| Compound | Space group | System | Theory | Remark | Energy per atom referenced to the C2/m atomic arrangement [meV per atom] |
|---|---|---|---|---|---|
| RuTeCl | P-1, No. 2 | P-1 ordering, 62% unlike pairs | r2SCAN+rVV10 | doubtful: two programs disagree under rev-vdW-DF2 | 38.22 |
| Mg2ZnCdO4 | P1, No. 1 | ordered Cm structure | SCAN | doubtful: it includes the strain energy of another functional's geometry | 3.355 |